Calculated properties

beta-Si3N4, Ge substituting for N (Ge(N)), 3-coordinate N site, mean N–Si bond length 1.73 Å, spin-only moments 0 μB (charge +1) and 1 μB (charge 0)
functional: DD-r2SCAN
remark: one charge is never the lowest (negative U); such values missed their lab check
relaxation energy in charge state +1, from the equilibrium geometry of charge state 0: 1.05 eV
Huang-Rhys parameter for charge state +1, from the relaxed geometry of charge state 0: 28
effective phonon energy at charge +1, +1/0 configuration coordinate: 33 meV
relaxation energy in charge state 0, from the equilibrium geometry of charge state +1: 1.51 eV
Huang-Rhys parameter for charge state 0, from the relaxed geometry of charge state +1: 53
effective phonon energy at charge 0, +1/0 configuration coordinate: 25 meV

Ru(0001)-(2×2) with 0.25 ML of O in hcp sites, Cr atom (in C5CrO5; bonded to 5 C, and to 3 Ru of the surface) of reacted Cr(CO)6 (split into C5CrO5 (on Ru) and CO (on Ru)), adsorbed at an areal density of 0.99/nm²
functional: RPBE ΔSCF on r2SCAN+rVV10 geometries
remark: its lab check passed, but had no case like this; its calibration, in a metal, may not carry over; other products may be lower; less sure for a transition metal in a compound
Cr 2p3/2 binding energy (referenced to the Fermi level, calibrated to one measured line): 574.11 eV

RuCp2 adsorbed on Ru/Si-terminated CsCl-type RuSi(110)
functional: optB88-vdW//rev-vdW-DF2
remark: the same calculation in rev-vdW-DF2 missed its lab check
adsorption energy ΔE_ads (exothermic negative): -0.66 eV
formation energy relative to Ru(s), CH4(g) and H2(g): 11.31 eV

clean molybdenum (110) surface, trimethylindium adsorbed on a full inhibitor layer of (dimethylamino)trimethylsilane (bound by SiMe3(NMe2) → SiC5H14N* + ½ H2; 2.0 per nm²), in-plane cell area 1.54 nm²
functional: r2SCAN+rVV10
remark: not checked against measurements
molecular adsorption energy (negative if bound): -0.51 eV

gaseous Ga(EtCp), name: (ethylcyclopentadienyl)gallium
functional: ωB97M-V//ωB97X-D3(BJ)
cation relaxation energy (E_relaxed − E_neutral geometry): -0.53 eV

FE KNbO3 (tetragonal, P4mm, (001) orientation) contacted on both sides by TiC(001) electrodes shorted together, 17 cation planes thick, ending in KO, rock-salt TiC strained to fit the film, abrupt single-domain model, at the interface that the polarization points toward
functional: r2SCAN+rVV10
remark: not checked against measurements; the electrode is strained by up to 8.1%
areal density of O(film)–Ti(electrode) contacts: 6.3 per nm²
d_min(O_film–Ti_electrode): 1.93 Å
mean contact distance d(O_film–Ti_electrode): 1.93 Å
areal density of K(film)–Ti(electrode) contacts: 31.7 per nm²
d_min(K_film–Ti_electrode): 3.08 Å
mean contact distance d(K_film–Ti_electrode): 3.40 Å

Al [Fm-3m], Rh on Al's site at the coherent twin boundary on (111)
functional: r2SCAN (VASP)
Q_Bader(Rh), site nearest the fault plane: -2.8 e
distance from Rh on the site closest to the fault plane to its nearest Al neighbor: 2.760 Å
Rh off-site displacement (site nearest the fault plane): 0.00 Å
Bader charge of Rh far from the fault: -2.8 e
shortest nearest-neighbour distance d(Rh–Al) at a site remote from the fault: 2.752 Å
off-center displacement of Rh far from the fault: 0.00 Å

gas-phase reaction CuCl(PMe3) → CuCl + PMe3
functional: a collision-limit estimate on r2SCAN-D4//PBE0-D3(BJ)
remark: not checked against measurements
maximum possible log10 k∞ at 200 °C, k∞ in s⁻¹: -9.9
maximum possible log10 k∞ at 300 °C, k∞ in s⁻¹: -5.1
maximum possible log10 k∞ at 400 °C, k∞ in s⁻¹: -1.7